Computed values

cubic ruthenium (Ru) (space group Fm-3m, cubic), CTB on (111), under 2% compressive biaxial strain in the plane by r²SCAN (remark: not checked against measurements) -> planar fault energy -177 mJ/m²
tetragonal AsCdPt5 (space group P4/mmm, tetragonal), r2SCAN structure by r²SCAN + Boltzmann transport with a constant mean free path (remark: this method missed its lab check) -> 1/(e·abs(mean RH)) at 295 K 1.16 ×10²² cm⁻³, Hall mobility at 295 K normalized to a 1 nm mean free path 3.50 cm²/Vs
wurtzite GaN co-doped with Zn (25% of cation sites) and Hf (25% of cation sites), stress-free, one quasi-random Ga24Zn12Hf12N48 cell by r²SCAN+rVV10 (remark: not checked against measurements) -> static dielectric constant in the c-plane, strain-clamped 11.18, ε∥(0) for E ∥ c at fixed strain 15.89
amorphous HfO2 surface with an OH density of 6.7 nm⁻², reaction O-H* + BCl3 → O-BCl2* + HCl, 1.19 nm² cell by r²SCAN+rVV10 (remark: one patch of a glass that a learned potential made; the saddle covers only an earlier part of the step) -> atoms-in-molecules (AIM) charge of the reacting B atom at the transition state 2.17 e, atoms-in-molecules (AIM) charge of the reacting Cl atom at the transition state -0.70 e
unsupported (001) nanosheet comprising 4 cationic layers of t-ZrO2 (P42/nmc), indexed on a 3.6 × 3.6 × 5.2 Å cell, in-plane lattice relaxed, with areas as cut, bare by PBEsol on r²SCAN+rVV10 geometries (remark: not checked against measurements; the film left that phase as it relaxed, and what it became depends on the search) -> slab energy in excess of the bulk crystal divided by the total area of both surfaces 0.885 J/m², E − E(bulk monoclinic P21/c) 435.6 meV per cation, absolute electrostatic potential energy difference between the vacuum regions on either side of the slab 0.00 eV
Si–O bond-breaking step in the wet etching of SiO2 (modeled by the Si(OSiH3)2F-OSiH3 cluster) by aqueous HF with HCl, 3 further explicit waters, etchant at 1 mol/L, its parts already together, associative path by ωB97M-V/SMD//B3LYP-D4 (remark: this method missed its lab check; the change with temperature is unreliable) -> maximum Gibbs energy rise from the reactants or any minimum to a later transition state at 80 °C 71.6 kJ mol⁻¹, log10(k_Eyring/s⁻¹) per bond at 80 °C with 1 mol/L pre-associated etchant 2.3
amorphous InGaZnO4 with a low mass density of 4.75 g cm⁻³, O atom (bonded to 3 In at 2.02 to 2.13 Å), defect-free, quenched sample 2 by LAK on r²SCAN geometries (remark: such values missed their lab check; a learned potential made the glass) -> ¹⁷O quadrupolar coupling constant C_Q 5.38 MHz
initially bare TiN(100), after replacing 5.6 N per nm² by 2 O each, removal of one surface atom as NO(g), 0.71 nm² cell by RPBE//r²SCAN+rVV10 (remark: not checked against measurements; a rebuilt layer, which a real surface needn't reach; an upper bound) -> removal energy at the easiest site found, with any ligands taken from the surface 6.71 eV
single adatom of W on the Mo(110) substrate capped with one pseudomorphic Ta layer by transition-state theory on r²SCAN+rVV10 (remark: not checked against measurements; the added element's arrangement is assumed) -> adatom hop rate per path along the easy diffusion direction at 25 °C 140 s⁻¹, adatom hop rate per path along the easy diffusion direction at 100 °C 16000 s⁻¹, adatom hop rate per path along the easy diffusion direction at 250 °C 3.3e+06 s⁻¹, adatom hop rate per path along the easy diffusion direction at 400 °C 6.4e+07 s⁻¹
RhAl-on-RhAl(110) ALD (thermal, Al/Rh-terminated starting surface, RhCl3 → Al(N(CH3)2)3 → H2), doses: 10 Pa for 2 s then 100 Pa for 10 s then 100 Pa for 10 s, with 5 s purges by a mean-field microkinetic model on rev-vdW-DF2 (worse than guessing on published processes) (remark: this model missed its lab check; growth from the precursor alone may be false; saturation is unsure, as dense layers rebuild the surface; rests on which adsorbates are assumed to crowd each other; the film may be impure; by-products leave only because the model's crowding weakens their binding; near this end, growth may be false, as a reactant would probably just condense) -> atomic layer deposition window, upper temperature (scanned 50–400 °C) 100 °C
diamond-cubic Ge (space group Fd-3m), P on Ge's site next to Si on Ge's site, at the measured lattice, charge +1, atom: P with 1 Si at 2.35 Å and 3 Ge at 2.43 Å, part of the defect by r²SCAN ΔSCF (remark: such values missed their lab check, which had only other elements; one k-point can split like atoms by about 0.3 eV) -> P 2p core-level binding energy shift relative to substitutional P on the Ge site in charge state +1 0.05 eV, initial-state contribution to the P 2p core-level shift relative to substitutional P on the Ge site in charge state +1 0.02 eV, final-state screening term in ΔEB(P 2p) relative to P_Ge(q = +1) 0.03 eV
amorphous In-Zn mixed oxide with a molar In-to-Zn ratio of 1:3, O atom (neighbours Zn at 2.00 Å (which has 5 O), In at 2.03 Å (5 O), In at 2.05 Å (4 O); 2.31 Å from the defect) at an O vacancy (charge +2; the missing O was bonded to 2 In and 2 Zn; nearest metals In at 2.1 Å, Zn at 2.6 Å, Zn at 2.6 Å, In at 2.7 Å and Zn at 3.2 Å), 1 eV broadening, energy scale calibrated to ZnO's measured peak by LAK with a full core hole on r²SCAN geometries (remark: not checked against measurements; a learned potential made the glass; includes a lasting rearrangement of the glass) -> O K-edge XANES peak height (absolute cross section, peak 1 of 4) 0.69 Mb, O K-edge XANES peak height (absolute cross section, 2nd of 4 peaks) 0.68 Mb, O K-edge absorption cross section at the 3rd of 4 peaks 0.84 Mb, photoabsorption cross-section σ at O K-edge peak 4 of 4 0.38 Mb
a-InGaZnO (In:Ga:Zn = 10:1:1), O atom (neighbours Zn at 2.00 Å (which has 4 O), Zn at 2.08 Å (5 O), In at 2.11 Å (4 O), In at 2.15 Å (4 O); 2.41 Å from the defect) at an O vacancy holding one H (charge +1; as H on metal; the missing O was bonded to 4 In; nearest metals In at 2.2 Å, In at 2.2 Å, In at 2.5 Å, In at 3.1 Å and Zn at 3.4 Å) by LAK on r²SCAN geometries (remark: such values missed their lab check; a learned potential made the glass) -> ¹⁷O quadrupolar coupling constant C_Q 2.00 MHz, quadrupolar asymmetry parameter ηQ 0.44
4H-SiC (space group P63mc), vacancy of Si next to interstitial H, 4H polytype, charge 0, spin 3/2, on the hexagonal site of Si, about C3v symmetry, nucleus: C with 3 Si at 1.84 to 1.85 Å, with the most spin, mean of 3 alike by r²SCAN on HSE06 geometries (remark: a state with opposed spins is lower; not HSE06's ground state; in a test radical the isotropic part was over 25% off the all-electron value) -> A_iso(¹³C) 50.5 MHz, axial component b of the carbon-13 hyperfine tensor (A∥ = a + 2b) 21.7 MHz
reaction TaCp(CO)4(g) + 3/2 [AlCl3]2(g) + 5 H2(g) → Al3Ta(s) + CpH(g) + 4 CO(g) + 9 HCl(g) by optB88-vdW//rev-vdW-DF2 (remark: this method missed its lab check, putting depositions too far uphill) -> E_elec(products) − E_elec(reactants) 14.51 eV, ΔG_rxn (200 °C, each gas at 1 bar) 9.72 eV, ΔG_rxn (300 °C, each gas at 1 bar) 8.77 eV, ΔG_rxn (400 °C, each gas at 1 bar) 7.83 eV
the gas-phase dissociative ionization e⁻ + CFClBr → CClBr⁺ + F + 2 e⁻ by PBE0-D3(BJ)//ωB97X-D3(BJ) (remark: not checked against measurements) -> 0 K thermochemical threshold energy 13.14 eV
amorphous SiOCN network in which 11% of the atoms are hydrogen (simulation cell Si40O40N18C10H14), one Ne atom by rev-vdW-DF2 on r²SCAN+rVV10 geometries (remark: not checked against measurements; the glass is a bond-switching model) -> median over 5 cells of the minimum solution energy (relative to the free gas, negative if bound) -0.11 eV
hexagonal CaCu5 (space group P6/mmm, hexagonal), (0001) top surface, current in that plane and perpendicular to [11-20], single crystal with fully diffuse surfaces by r²SCAN + a Boltzmann size-effect model (remark: not checked against measurements; its bulk resistivity comes from a calculation that missed its lab check) -> thin-film resistivity at 295 K and 5 nm thickness 14.6 uOhm cm, thin-film resistivity at 295 K and 10 nm thickness 11.3 uOhm cm, thin-film resistivity at 295 K and 20 nm thickness 9.34 uOhm cm
monoclinic (P21/c) HfO2 with Al on 12.5% of the cation sites and compensating vacancies on 3.12% of the O sites, with the dopants filling adjacent cation planes in turn, normal to the polar phase's b axis, stress-free, Hf28Al4O62 cell by r²SCAN+rVV10 (remark: not checked against measurements) -> energy difference from the polar Pca2_1 phase, E − E(Pca2_1) -41.9 meV per formula unit
supported Mo_4 cluster on a single layer of MoTe2, lowest form found, unreacted with the surface by GGA-PBEsol (remark: the same calculation in r2SCAN+rVV10 missed its lab check) -> per-atom energy with the bulk metal as zero 3.16 eV, binding energy per atom relative to free atoms (positive = bound) 3.96 eV
Si (space group Fd-3m), B on Si's site at the 30° Shockley partial, Burgers vector 1/6⟨112⟩, line along ⟨110⟩, glide plane (111), core structure: glide set, with its core atoms paired along the line, one defect per 15.4 Å of line by HSE06 on r²SCAN geometries (remark: the same calculation in r2SCAN missed its lab check) -> segregation energy to the dislocation for charge state -1, sign chosen so that positive means attraction 0.26 eV
ZrSi2 (space group Cmcm), Zr on Si's site, site of multiplicity 4 and symmetry m2m, lowest such form found by PBEsol + dilute-defect thermodynamics (remark: not checked against measurements) -> apparent defect formation energy at 300 °C, stoichiometric composition 3.99 eV, effective defect formation energy E_f,eff from the local Arrhenius slope of concentration at 300 °C, off-stoichiometric with 0.2 at.% excess Si 5.80 eV, effective defect formation energy E_f,eff from the local Arrhenius slope of concentration at 300 °C, off-stoichiometric with 0.2 at.% excess Zr 0.21 eV
bare wz-ZnO(10-10), reaction Zn(acac)* + Hacac(g) → Zn(acac)2* + H* (on O) at a top Zn atom (originally bonded to 3 O), 1.34 nm² cell by ωB97M-V//r²SCAN+rVV10 (remark: not checked against measurements; a state may be metastable; crowded by its periodic images) -> ΔE of ligand uptake -1.83 eV
a-InGaZnO (In:Ga:Zn = 1:4:1), O vacancy (charge +1; the missing O was bonded to 2 Ga and 1 Zn; nearest metals Ga at 1.8 Å, Ga at 1.9 Å, Zn at 2.2 Å, Zn at 3.6 Å and Zn at 3.7 Å) by HSE06 on r²SCAN geometries (remark: not checked against measurements; a learned potential made the glass; this form is never the stable one in HSE06) -> root-mean-square width of the entire electron spin resonance spectrum arising from indium, gallium and hydrogen hyperfine interactions 57.6 mT, second-moment width √M2 of the full In, Ga and H ESR hyperfine envelope omitting the nucleus with the largest share of M2 23.4 mT, unpaired-spin participation ratio relative to the cell size (about 170 atoms) 0.043